Compound	Symmetry	Case	Functional	Remark	Result
Ta(110) with 3.3 Br per nm² on its terrace	-	etch step *TaBr2 + *Br → TaBr3(g) (the Ta is an adatom, and takes Br from the terrace), 1.23 nm² cell	RPBE//r2SCAN+rVV10	not checked against measurements; other bonds change too; the open-shell product is less sure	highest overall barrier between any state and a later state, with the desorption step counted 3.84 eV
amorphous Si2N2O with 1.7 NH2, 3.4 OH and 3.4 NH per nm²	-	O atom (bonded to C and Hf; accepting an H bond from N; one of 4 alike) of intact adsorbed Hf(OMe)4, coverage 0.85 per nm²	r2SCAN ΔSCF on r2SCAN+rVV10 geometries	its lab check passed, but had no case like this; one small patch, and a learned potential made the glass; the surface is metastable, as it has a lower form	O 1s core-level binding energy (CLBE, from the surface's pre-adsorption vacuum level, aligned to one measured peak) 536.25 eV; O 1s binding energy shift relative to the substrate peak -0.11 eV; O 1s initial-state shift vs. the substrate line -0.20 eV; O 1s core-level shift from the substrate line (final-state part only) 0.09 eV
crystalline AlSb (F-43m) containing 6.25 Zn_Al impurities per hundred Al sites (1.1×10²¹ cm⁻³)	-	ordered neutral dopants, r2SCAN+rVV10 lattice parameters of the pristine host, spin-orbit coupling neglected	r2SCAN	not checked against measurements	impurity potential seen by holes 0.22 eV from EV at a crystal momentum transfer of 0.72 Å⁻¹ (rms matrix element × V_cell) 84 eV Å³
amorphous InGaZnO_x (In/Ga/Zn molar ratio 1/1/4)	-	Zn atom (bonded to 4 O; to 5 O without the defect; 2.85 Å from the defect) at interstitial H (charge -1; as a hydroxyl; nearest metals Zn at 2.5 Å, In at 2.6 Å, Zn at 2.9 Å, In at 2.9 Å and Zn at 3.4 Å)	r2SCAN	not checked against measurements; a learned potential made the glass; metals trap two of the electrons, and in HSE06 such forms are almost never as stable as charge +1; includes a lasting rearrangement of the glass; without the cell's charged background, about 0.2 eV higher per unit of positive charge; with the core hole its sign may differ	initial-state Zn 1s core-level shift (CLS) from the mean Zn binding energy in the defect-free film 0.64 eV; ΔEB(Zn 1s, initial state) with respect to the same site in the defect-free cell 0.48 eV
amorphous In-Ga-Zn oxide (In:Ga:Zn = 1:4:1)	-	Ga atom (neighbours O at 1.84, 1.86 and 1.94 Å; H at 1.58 Å; nearest metal Ga at 3.09 Å; 1.58 Å from the defect) at an O vacancy holding one H (charge +1; as H on metal; the missing O was bonded to 2 Ga and 1 Zn; nearest metals Ga at 1.7 Å, Ga at 2.2 Å, Zn at 2.7 Å, Ga at 2.9 Å and Ga at 3.5 Å)	r2SCAN ΔSCF	not checked against measurements; a learned potential made the glass; without the cell's charged background, about 0.2 eV higher per unit of positive charge	gallium 2p core-level binding energy minus its mean value in the film without defects 0.14 eV
MgO	Fm-3m	interstitial O, charge +1, C2h symmetry, atom: the defect's O, with 1 O and 3 Mg as neighbours	r2SCAN	-	largest wavenumber from the one-atom partial Hessian (rest of the lattice frozen) 809 cm-1; single-atom vibrational frequency along the axis of intermediate stiffness with all other atoms frozen 473 cm-1; lowest principal Einstein frequency of the atom with the rest of the lattice held fixed 384 cm-1
Ni3Al	Pm-3m, No. 221	random distribution of aluminum vacancies, 12.0 per 100 lattice sites, i.e. 48% of the Al sublattice, ferromagnetic initialization	PBEsol	any ferromagnetism of this host is weak, and may not be real; the lattice partly rebuilt itself on relaxing; a cell changed shape, which a film might not allow	density of states at the Fermi level 1.3 states/(eV atom)
the gas-phase dissociation MgCl(NEtMe) → Mg(NEtMe) + Cl	-	-	ωB97M-V//ωB97X-D3(BJ)	not checked against measurements	BDE at 0 K 4.97 eV
V_O with 2 added F near the m-HfO2(001)/a-SiO2 interface	-	5.9 Å from interface 1, on the monoclinic HfO2 side	r2SCAN	one site in one model; its depth differs with its charge; not checked against measurements	binding energy (positive if bound) relative to 2 separate atoms of interstitial F 3.4 Å into the monoclinic HfO2 (Fermi level at the VBM of monoclinic HfO2) 5.62 eV; binding energy (positive if bound) relative to 2 separate atoms of interstitial F 3.4 Å into the monoclinic HfO2 (Fermi level at mid-gap of monoclinic HfO2) 4.95 eV; binding energy (positive if bound) relative to 2 separate atoms of interstitial F 3.4 Å into the monoclinic HfO2 (Fermi level at the CBM of monoclinic HfO2) 1.90 eV
HF2⁻ attack on a SiF3-OSiH3 cluster representing SiO2 with Si–O bond rupture in aqueous medium	-	6 added explicit waters, c(etchant) = 1 mol/L, along the associative path	ωB97M-V/SMD//B3LYP-D4	this method missed its lab check	Gibbs free energy of the reactant complex relative to the separated reactants at 25 °C 21.8 kJ mol⁻¹; activation free energy ΔG‡ from the isolated reactants to TS1 at 25 °C (H transfer with formation of the Si-F bond) 29.4 kJ mol⁻¹; Gibbs free energy of the first intermediate (adduct) relative to the separated reactants at 25 °C -22.9 kJ mol⁻¹; G(TS2) − G(separated reactants) for the Si–F bond-forming and H-transfer step at 25 °C -4.4 kJ mol⁻¹; relative free energy at 25 °C of the adduct formed as the second intermediate, with the sum of the isolated reactants set to zero -34.6 kJ mol⁻¹; Gibbs free energy change for forming the third intermediate (adduct) from the isolated reactants at 25 °C -43.5 kJ mol⁻¹
amorphous Ga-Zn mixed oxide with a molar Ga-to-Zn ratio of 1:1	-	O atom (bonded to 2 Ga and 1 Zn at 1.85 to 1.95 Å) (the higher in coupling of 2 such), sample 8, generated by quenching, no defect introduced	r2SCAN	such values missed their lab check; a learned potential made the glass	¹⁷O QCC (C_Q) 6.38 MHz; quadrupolar asymmetry 0.34
α-phase Al2O3(0001) surface after hydroxylation, with an areal density of bridging OH of 15.3 nm⁻²	-	reaction O-AlEt2* + OH → O-AlEt(OH)* + Et (ligand's substitution by a radical; following O-H* + AlEt3 → O-AlEt2* + C2H6; the grafted Al is bonded to one O and one OH of the surface), surface cell area 1.37 nm²	ωB97M-V//r2SCAN+rVV10	not checked against measurements; an electron probably moves on adsorption; the surface has already gained unpaired spins	reactant adsorption energy (negative if bound) -2.06 eV
monoclinic ZrO2	P2_1/c, No. 14	Cl_{O}-F_{O} associate, charge 0, on the O site with 3 Zr at 2.05 to 2.16 Å, atom: Cl with 4 Zr at 2.46 to 3.13 Å, 1 F at 2.59 Å and 8 O at 2.72 to 3.06 Å, part of the defect	PBEsol ΔSCF on r2SCAN geometries	such values missed their lab check, which had only other elements	Cl 2p core-level binding energy shift relative to substitutional Cl on the O site in charge state +1 -0.30 eV
amorphous In-Ga oxide (In:Ga = 2:1)	-	H atom (neighbours Ga at 1.83 Å (which has 5 O), In at 1.84 Å (4 O); nearest O at 2.66 and 2.67 Å) at an O vacancy holding one H (charge +1; as H on metal; the missing O was bonded to 2 In and 1 Ga; nearest metals In at 1.9 Å, Ga at 2.0 Å, In at 2.5 Å, In at 3.4 Å and In at 3.4 Å)	HSE06 on r2SCAN geometries	such values missed their lab check, which had only other elements; a learned potential made the glass	²H quadrupolar coupling constant (C_Q) 0.058 MHz; quadrupolar asymmetry 0.21
amorphous In-Ga mixed oxide with a molar In-to-Ga ratio of 1:1	-	O atom (of a hydroxyl; neighbours Ga at 1.90 Å (which has 5 O), In at 2.08 Å (5 O); H at 0.966 Å; 0.97 Å from the defect) at interstitial H (charge +1; as a hydroxyl; nearest metals In at 2.5 Å, Ga at 2.5 Å, Ga at 2.7 Å, Ga at 3.1 Å and Ga at 3.1 Å)	HSE06 ΔSCF on r2SCAN geometries	a learned potential made the glass; includes a lasting rearrangement of the glass; without the cell's charged background, about 0.2 eV higher per unit of positive charge	oxygen 1s core-level binding energy minus its mean value in the film without defects 1.78 eV
clean (001)-oriented C54 TiSi2 surface	-	surface Ti atom (bonded to 8 Si, and to Cl and Sn of the adsorbate; level with the adsorbate-free surface's top heavy atom; one of 2 alike) beside reacted SnCl4 (split into Cl2Sn (on Si and Ti) and 2 × Cl (on Ti)), areal coverage of 0.64 per square nanometer	r2SCAN+rVV10	the thin slab distorts; the surface is metastable, as it has a lower form; other products may be lower	shortest Ti–Si bond length 2.60 angstrom; maximum Ti–Si bond length 2.90 angstrom; r(Ti_surf–Cl_ads) 2.34 angstrom; r(Ti_surf–Sn_ads) 3.39 angstrom